Formula; Space group; Case; Theory; Result
trigonal La7Ti4OsO21; P-3c1; -; r2SCAN+U; "volumetric mass density 6.78 g/cc; decomposition energy (negative if stable) 28 meV atom⁻¹"
CaCSbF; Immm; -; DFT-r2SCAN; net spin moment 0.00 μB/atom
Ti3Ta4W3B8C4N2; P-6m2; -; DFT-r2SCAN; formation energy -0.79 eV atom⁻¹
SmGdCrNiSi4; Pmmn; (102) surface; DFT-r2SCAN; workfunction 3.26 eV